{"compound": "HF/fluorinated α-Al2O3(0001), θ(HF) = 2.9 nm⁻², bridging F before adsorption 15.3 nm⁻²", "system": "1.37 nm² surface cell", "method": "r²SCAN+rVV10", "remark": "a rebuilt layer, which a real surface needn't reach; from a provisional projection", "mean ICOHP of the intact back bonds to F, O before the modification (lifted surface Al bonded to 2 F of the added atoms) [eV]": -5.36, "mean ICOHP of the intact back bonds to F, O after the modification (lifted surface Al bonded to 2 F of the added atoms) [eV]": -5.20}
{"compound": "fluorinated monoclinic ZrO2(001) with 7.5 bridging fluorine atoms per nm², after adsorbing 7.5 HF molecules per nm²", "system": "1.07 nm² surface cell", "method": "r²SCAN+rVV10", "remark": "a rebuilt layer, which a real surface needn't reach; from a provisional projection", "ICOHP_avg of unbroken back bonds to F and O (pre-modification, surface Zr that bonds to 1 added F) [eV]": -4.00, "avg. ICOHP of intact Zr–F/Zr–O back bonds, after modification, surface Zr with 1 added F [eV]": -3.67}